DFT results

With r2SCAN meta-GGA, we obtain for Co3AlO6 (space group #146) (temperature: 300, grain: 20) a phonon thermal conductivity along the c axis at 300 K from r2SCAN Boltzmann transport calculations of 66.86 W m-1 K-1.